When Ga on Si's site next to interstitial Mn in diamond cubic Si (Fd-3m) (charge +1, spin 5/2, about C3v symmetry, nucleus: Ga with 4 Si at 2.33 to 2.49 Å and 1 Mn at 2.47 Å, part of the defect, 2.47 Å from the atom with the most spin) is calculated with PBEsol on HSE06 geometries, the net spin on the atom (in its Voronoi cell) is 0.092 electrons.

When the reaction TiCpCl3* + SiI3* → TiCpCl2* + SiClI3* on Si/Ti-terminated C54-TiSi2(131) (axes a < b < c) is calculated with RPBE//rev-vdW-DF2 (remark: only an estimate, as no saddle converged; a reactant or product has no intact minimum), the activation barrier from the separately adsorbed reactants is 1.78 eV.

We ran r²SCAN+rVV10 on a wurtzite Al<sub>0.67</sub>Sc<sub>0.33</sub>N(0001) capacitor with short-circuited Mo(110) electrodes (8 cation planes thick, ordered alloy with zigzag chains of the rarer cation, bcc Mo strained to fit the film, abrupt single-domain model, with W in place of the metal of the electrode's first plane at its top interface, polarized away from the top interface, at the interface that the polarization points away from) (remark: not checked against measurements) and found that its areal density of contacts from the film's N to the electrode's W is 18.1 per nm², its shortest length of contacts from the film's N to the electrode's W is 2.05 Å, its mean length of contacts from the film's N to the electrode's W is 2.32 Å, its areal density of contacts from the film's Al to the electrode's W is 18.1 per nm², its shortest length of contacts from the film's Al to the electrode's W is 2.68 Å and its mean length of contacts from the film's Al to the electrode's W is 3.05 Å.

When a Zn atom (bonded to 4 O; 3.97 Å from the defect) at interstitial H (charge -1; as H on metal; nearest metals In at 1.7 Å, Ga at 2.4 Å, Ga at 2.9 Å, In at 2.9 Å and In at 3.2 Å) in a-In–Ga–Zn–O with cation ratio In:Ga:Zn = 3:1:1 is calculated with DFT-r2SCAN (remark: such values missed their lab check; a learned potential made the glass; usually not the lowest form at this charge; the sign means little, as η is near 1), the quadrupole coupling C_Q of ⁶⁷Zn is 15.2 MHz and the field-gradient asymmetry η is 0.93.

When an O atom (in C7H12NOZr; bonded to H and Zr, and to Hf of the surface) of the adsorbed product of the step O-Zr(C5H5)(NMe2)2* + H2O → O-Zr(C5H5)(NMe2)(OH)* + HNMe2 (earlier: ZrCp(NMe2)3 binds at O-H and loses NMe2 as HNMe2) on hydroxylated monoclinic HfO<sub>2</sub>(-111) surface (2.3 terminal OH/nm², 2.3 bridging OH/nm²) (surface coverage 0.76 nm⁻²) is calculated with r²SCAN ΔSCF on r²SCAN+rVV10 geometries (remark: not checked against measurements; the product may have lower forms), the core-level O 1s binding-energy shift (relative to O bonded to 2 H in gaseous H2O) is -2.72 eV, the initial-state part of the O 1s shift (relative to O bonded to 2 H in gaseous H2O) is 0.63 eV and the final-state (screening) part of the O 1s shift (relative to O bonded to 2 H in gaseous H2O) is -3.35 eV.

When the reaction Rh(hfac)(CO)2* → Rh(hfac)(CO)* + CO* on Rh(211) precovered with 1.1 hfac per nm² (1.78 nm² cell, hfac: hexafluoroacetylacetonate) is calculated with harmonic transition-state theory on RPBE//rev-vdW-DF2 (remark: may be too fast, as any rise to the separated fragments isn't counted; the reactant is unbound in this method, so this means little), the log10 of the forward rate constant in s⁻¹ (200 °C) is 11.9, the log10 of the forward rate constant in s⁻¹ (300 °C) is 12.1 and the log10 of the forward rate constant in s⁻¹ (400 °C) is 12.3.

We ran r²SCAN+rVV10 on a freestanding (100)-oriented antipolar Pbca Hf<sub>0.5</sub>Zr<sub>0.5</sub>O<sub>2</sub> thin film with a thickness of 6 cation layers (hkl relative to a 10.0 Å × 5.2 Å × 5.1 Å cell, alternating Hf and Zr cation planes, each surface covered with 1 HF per 27 Å² cell) (remark: not checked against measurements) and found that its effective coordination number in cation layer 1 (counted from the surface, mean of both faces) is 5.9, its effective coordination number in cation layer 2 (counted from the surface, mean of both faces) is 6.8 and its effective coordination number in cation layer 3 (counted from the surface, mean of both faces) is 6.9.

When an O atom (bonded to 1 In, 1 Ga and 2 Zn; 2.64 Å from the defect) at an O vacancy with one H 3.6 Å away (charge -1; as H on metal; the missing O was bonded to 2 In and 1 Zn; the metals nearest to the vacant site are Zn at 1.4 Å, Ga at 1.5 Å, In at 2.4 Å, Zn at 2.9 Å and Zn at 3.5 Å) in amorphous InGaZnO<sub>4</sub> quenched at 3 K/ps is calculated with HSE06 on r²SCAN geometries (remark: such values missed their lab check; a learned potential made the glass; metals trap two of the electrons, and in HSE06 such forms are almost never as stable as charge +1), the quadrupole coupling C_Q of ¹⁷O is 2.52 MHz.

When the reaction CH3C(O)CHC(CH2)O* → CH3C(O)CHCCH2* + O* on Si-terminated PtSi(011) (axes b < a < c) precovered with 15.8 Si per nm² (1.58 nm² cell) is calculated with optB88-vdW//rev-vdW-DF2 (remark: the same calculation in rev-vdW-DF2 missed its lab check on clean surfaces' barriers; the surface itself rearranges; the layer rearranges into a higher form than its reference, and a lower one may exist; the search may have missed a lower arrangement of the layer; the barrier may be too low, as DFT didn't follow the whole path), the activation barrier from the adsorbed reactant is 0.59 eV and the reverse activation barrier from the separately adsorbed products is 1.11 eV.

We ran rev-vdW-DF2 on Al–N(CH<sub>3</sub>)<sub>2</sub> bond scission in Al(N(CH<sub>3</sub>)<sub>2</sub>)3* giving Al(N(CH<sub>3</sub>)<sub>2</sub>)2* + N(CH<sub>3</sub>)<sub>2</sub>* on Al-terminated NiAl(100) (remark: this method puts whole depositions too far uphill) and found that its reaction energy (each species adsorbed separately) is -0.37 eV.

When the O<sub>N</sub>–Mn<sub>Ga</sub> pair in wurtzite gallium nitride (P6<sub>3</sub>mc) (charge +1, spin 2, about Cs symmetry, nucleus: Ga with 4 N at 1.94 to 1.98 Å, 3.24 Å from the atom with the most spin) is calculated with PBEsol on HSE06 geometries (remark: the isotropic part lacks core polarization), the isotropic ⁶⁹Ga hyperfine coupling a is 18.0 MHz and the axial ⁶⁹Ga hyperfine coupling b (A∥ = a + 2b) is 1.20 MHz.

We ran r²SCAN molecular dynamics on the recoil ejection of AlF(OH) from the surface of rearranged form of amorphous Al2O3 with OH, then modified (added HF: 0.9 per nm²) (kick along the outward normal to the group AlF(OH) as a whole, which has 2 Al-O bonds to the surface and whose Al lies 2.05 Å below the highest atom, 1.11 nm² cell at 0 K, one trajectory after a recoil of 16.22 eV) (remark: a learned potential made the glass) and found that its force pulling the AlF(OH) back (at 68.78 fs) is 2.66 eV/Å, its force pulling the AlF(OH) back (at 85.72 fs) is 1.39 eV/Å and its force pulling the AlF(OH) back (at 103.72 fs) is 0.11 eV/Å.

When cyclo[CCHCHCHCH]* + * → cyclo[CCCHCHCH]* + H* over Ir(100) is calculated with harmonic transition-state theory on r²SCAN+rVV10//rev-vdW-DF2 (remark: the same calculation in rev-vdW-DF2 missed its lab check on barriers), the log10 of the forward rate constant in s⁻¹ (200 °C) is 8.9, the log10 of the forward rate constant in s⁻¹ (300 °C) is 9.7, the log10 of the forward rate constant in s⁻¹ (400 °C) is 10.2 and the log10 of the backward rate constant in s⁻¹ (300 °C, per site at unit coverages) is 7.1.

We ran ωB97X-D3(BJ) on the entrance-channel complex of the gas-phase MoO(OH)<sub>2</sub>Cl<sub>2</sub> + H<sub>2</sub>O → MoO(OH)<sub>3</sub>Cl + HCl protolysis (2S+1 = 1) and found that its entropy at 298 K and 1 bar relative to the separated reactants is -132.0 J/(mol K) and its total Hirshfeld charge on the first reactant's atoms is -0.13 e.

When an m-HfO<sub>2</sub> (111) slab in vacuum (P21/c, 6 cation layers) (Hf-site Gd doping in the outermost metal layer, 2 Gd and 1 vacant O site per 49 Å² of film, uncapped) is calculated with one-shot HSE06 on r²SCAN+rVV10 orbitals and geometries (remark: the same calculation in r2SCAN+rVV10 missed its lab check), the segregation energy from the film's middle (negative if favorable) is -1.080 eV per Gd.

When subsurface interstitial S under the Al-terminated γ-TiAl(110) surface (indices of the four-atom cell, 1.5 S atoms/nm², most stable site 2.15 to 5 Å deep) is calculated with RPBE on rescaled rev-vdW-DF2 geometries (remark: the same calculation in rev-vdW-DF2 missed its lab check on pure metals; metastable, as a structure with a displaced host atom lies lower), the absorption energy (S taken from gaseous H2S minus H2, negative if exothermic) is 1.11 eV and the energy relative to S on the surface is 2.91 eV.

We ran DFT-r2SCAN on the Y<sub>La</sub>–Si<sub>La</sub> pair in hexagonal lanthanum oxide (P-3m1) (charge +1, C1 but nearly Cs symmetry, local vibrational mode: the 4th highest of 4) (remark: its lab check passed, but had no case like this) and found that its harmonic wavenumber is 779 cm-1 and its harmonic wavenumber (³⁰Si in place of ²⁸Si at the defect's Si) is 773 cm-1.

We ran BEEF-vdW on rescaled rev-vdW-DF2 geometries on P ingress at the Al-terminated (110) face of Al<sub>3</sub>Ti (θ_P = 1.4 atoms/nm², lowest surface minimum → lowest subsurface minimum ≤ 2.15 Å deep) (remark: not checked against measurements; the saddle leads to a state with a displaced host atom) and found that its overall barrier (without zero-point energy) is 2.02 eV.

When Al(C<sub>2</sub>H<sub>5</sub>)<sub>2</sub> on the (101) face of Al/Cu-terminated θ-CuAl<sub>2</sub> is calculated with optB88-vdW//rev-vdW-DF2 (remark: the same calculation in rev-vdW-DF2 missed its lab check), the formation energy (against Al(s), CH4(g) and H2(g)) is 1.76 eV.

We ran RPBE on a lone W adatom on the Au-alloyed Mo(110) surface, with Au in 25% of top-layer sites (remark: the same calculation in r2SCAN+rVV10 missed its lab check on metal adatoms; the adatom is metastable, as it's lower once it enters or rearranges the surface; the added element's arrangement is assumed) and found that its adsorption energy from the free atom (negative if bound) is -6.050 eV.

We ran r²SCAN on r²SCAN+rVV10 geometries on an m-ZrO<sub>2</sub> (-111) slab in vacuum (P21/c, 6 cation layers) (2 H<sub>2</sub>O adsorbed on each face and 2 La for Zr with 1 V_O, all per 44 Å² cell, dopants mid-slab) (remark: not checked against measurements) and found that its solution energy (taking up hexagonal La2O3 and giving off monoclinic ZrO2) is 0.910 eV per La.

When Si(OSiH<sub>3</sub>)(OH)F–OSiH<sub>3</sub> + H2O (aqueous Si–O cleavage assisted by NH<sub>3</sub>, SiO<sub>2</sub> cluster model) (associative attack at 1 molar etchant, with 3 more water molecules included explicitly) is calculated with PBE0-D3(BJ)/SMD//B3LYP-D4 (remark: this method missed its lab check; the change with temperature is unreliable), the log10 of the Eyring rate per bond in s⁻¹ (80 °C, 1 mol/L of etchant) is 4.1.

We ran ωB97M-V//ωB97X-D3(BJ) on the product complex of the gas-phase protolysis Pt(CH2CHCH2)2 + HI → Pt(CH2CHCH2)I + CH3CHCH2 (singlet) (remark: not checked against measurements) and found that its enthalpy at 298 K relative to the separated reactants is -153.6 kJ/mol.

We ran harmonic transition-state theory on RPBE//rev-vdW-DF2 on SiH<sub>2</sub>Cl<sub>2</sub>* → SiHCl<sub>2</sub>* + H* on Si-terminated IrSi(011) (b < a < c) with 19.1 Ir nm⁻² preadsorbed (1.57 nm² surface supercell) (remark: the saddle is mainly another motion than the bond's breaking) and found that its log10 of the reaction probability per collision from the gas (300 °C) is -7.4.